At the rev-vdW-DF2 level, the reaction Ir(hfac)(CO)2* + O* → Ir(hfac)(CO)* + CO2* on Ir(111) (hfac: hexafluoroacetylacetonate) (remark: this method missed its lab check) shows a reaction barrier referenced to the separately adsorbed reactants of 1.53 eV.
According to DFT-PBEsol, N at the (11-24)[1-100] symmetric tilt grain boundary in hcp Ru (one solute atom per 0.65 nm²) (remark: only its sign in r2SCAN was checked against measurements) has a change in ideal work of separation per segregant atom, Rice-Wang thermodynamic model, segregant at its most favourable site on either fracture surface (negative if embrittling) of -0.95 eV.